{"formula": "gallium(III) arsenide", "sg": "F-43m", "case": "phosphorus on the gallium sublattice at the Ga-core 30° Shockley partial dislocation, Burgers vector 1/6⟨112⟩, line along ⟨110⟩, glide plane (111), core structure: glide set, with its core atoms paired along the line, one defect per 16.0 Å of line", "xc": "HSE06 on r2SCAN geometries", "remark": "not checked against measurements", "most stable charge state at the dislocation core with the Fermi level at mid-gap [e]": 2, "ground-state charge of the defect in bulk material away from the dislocation, EF at the middle of the band gap [e]": 2, "bulk defect level (+2/+1) above Ev [eV]": 0.74, "bulk defect level (+1/0) above Ev [eV]": 0.89}
{"formula": "InP", "sg": "F-43m", "case": "P vacancy at the In core of the perfect 60° dislocation, Burgers vector 1/2⟨110⟩, line along ⟨110⟩, glide plane (111), core structure: glide set, with a 5/7 ring and a single period, one defect per 16.7 Å of line", "xc": "HSE06 on r2SCAN geometries", "remark": "not checked against measurements", "most stable charge state at the dislocation core with the Fermi level at mid-gap [e]": 1, "ground-state charge of the defect in bulk material away from the dislocation, EF at the middle of the band gap [e]": 1, "bulk defect level (+3/+1) above Ev [eV]": 0.28, "bulk defect level (+1/-1) above Ev [eV]": 1.07}
{"formula": "excess Y atom in non-crystalline Ta2O5", "case": "EF halfway between the valence and conduction band edges", "xc": "DFT (r2SCAN)", "remark": "not checked against measurements; a learned potential made the glass", "charge state with the lowest formation energy [e]": 3}
{"formula": "silicon carbide", "sg": "P63mc", "case": "Si-site Sc impurity at the basal 30° Shockley partial dislocation with C core, 4H polytype, Burgers vector 1/3⟨1-100⟩, line along ⟨11-20⟩, glide plane (0001), core structure: glide set, with its core atoms paired along the line, one defect per 12.3 Å of line", "xc": "HSE06 on r2SCAN geometries", "remark": "not checked against measurements", "most stable charge state at the dislocation core with the Fermi level at mid-gap [e]": -1, "ground-state charge of the defect in bulk material away from the dislocation, EF at the middle of the band gap [e]": -1, "charge transition level ε(0/-1) at the dislocation core, relative to the bulk VBM [eV]": 1.15, "bulk defect level (0/-1) above Ev [eV]": 0.38}